{"compound": "hydroxylated (101) face of α-cristobalite SiO2 with 4.9 OH nm⁻² present as single silanols", "system": "band of the O-H stretch of hydrogen-bonded OH bonded to Si (one mode per cell) at the reacting site before the step O-Hf(C5H5)2Cl* + H2O → O-Hf(C5H5)2(OH)* + HCl (earlier: HfCp2Cl2 binds at O-H and loses Cl as HCl), simulation cell of 1.6 nm²", "method": "DFT (PBEsol)", "remark": "not checked against measurements; rough, from few k-points", "infrared intensity (per cell, summed over both in-plane directions) [km/mol]": 900}